First-principles data

Mg1 Se2 Sr1 (R-3m); DFT-LDA; hole effective mass mh* harmonically averaged over directions 0.342 m_e